First-principles data

mBEEF run on CsRbCd2P2 (cesium rubidium cadmium phosphide) (P-3m1, #164), (11-20)-oriented surface, t_film = 6.6 Å (remark: doubtful: it includes the strain energy of another functional's geometry) finished: surface energy per unit area = 0.40 J m-2
DFT (LDA) run on AlB5P5As (Pm, #6), neutral point defect V_P (site 3 of 5), 24-atom supercell, elemental reference states (remark: doubtful: it includes the strain energy of another functional's geometry) finished: ΔEf = 4.10 eV
DFT-r2SCAN run on intermetallic YbCu4In (F-43m, #216), neutral point defect In_Yb, 24-atom supercell, elemental reference states (remark: doubtful) finished: ΔEf = 1.50 eV
DFT (LDA) run on RbInMo2O8 (rubidium indium molybdenum oxide) (P-3m1, #164), neutral point defect Rb_i, 36-atom supercell finished: total spin moment ms of the cell = 0.944 Bohr magnetons, maximum local spin moment = 0.100 Bohr magnetons
PET-MAD-S 1.6 (machine-learned potential) run on intermetallic BaPd2Al (Pmmn, #59) finished: Hill-averaged shear modulus GH = 18.86 GPa, Hill-averaged Young's modulus = 49.71 GPa, ν (Hill average) = 0.318, longitudinal sound velocity vl (polycrystalline) = 3.278 km/s, speed of sound (shear waves, polycrystal) = 1.695 km/s, Debye temperature (elastic) = 196.3 K
r2SCAN+rVV10 run on Zr2TiVTe8 (zirconium titanium vanadium telluride) (C2/m, #12) finished: net spin moment = 0.12 μ_B/atom
BEEF-vdW run on SrCaTi2O6 (strontium calcium titanium oxide) (I-42m, #121), (1 0 0)-oriented surface, t_film = 5.4 Å (remark: doubtful: it includes the strain energy of another functional's geometry) finished: surface energy per unit area = 0.84 J m-2
DFT (LDA) run on HfSnPtSe6 (hafnium tin platinum selenide) (Cm, #8), sheet, 2 ML finished: calculated energy band gap = 0.72 eV
PBEsol+DMFT run on Mo2W2STe7 (P3m1, #156) finished: largest paramagnetic-state d-shell local moment at long times = 0.000 Bohr magnetons, maximum short-time (τ = 0) d-shell moment = 1.778 Bohr magnetons
r2SCAN+SOC run on Nb2MoN3 (niobium molybdenum nitride) (P-6m2, #187) finished: average DOS within approximately ±0.4 eV of the Fermi level = 0.395 states/eV per atom
DFT-r2SCAN run on B7P2As3Sb2 (R3m, #160), point defect C_B (next to 1 As and 3 P), 1-in-28 replacement finished: ΔE_sub = 3.03 eV
MACE-MPA-0 (machine-learned potential) run on PdNi2Pt3Ca3Ge6 (F222, #22) finished: volume = 18.4 Å3/atom
DFT (LDA) run on KSnF3 (potassium tin fluoride) (R-3, #148) finished: calculated energy band gap = 3.73 eV
DFT-HSE06 run on YTi2Ir2, (100) film, about 8 Å thick (on the ordered crystal's own axes), with Rh for the outermost Ir finished: average DOS within approximately ±0.2 eV of the Fermi level = 0.502 states/eV per atom, degree of spin polarisation around EF = 19.81 %, maximum local spin moment = 0.773 Bohr magnetons
DFT-r2SCAN run on Hf2Ti2N3 (hafnium titanium nitride) (C2/m, #12) finished: cell length a = 10.55 Å, b-axis lattice constant = 3.137 Å, cell parameter along the c axis = 5.269 Å, ρ = 9.777 g cm⁻³, mean distance to the closest neighbouring atom = 2.116 Å, conventional unit cell angle β = 105.5 deg
DFT-PBEsol run on intermetallic V2Pt3Zn(1 1 0) surface (P4/mmm, #123), t_film = 3.8 Å finished: average DOS within approximately ±0.2 eV of the Fermi level = 1.123 states/eV per atom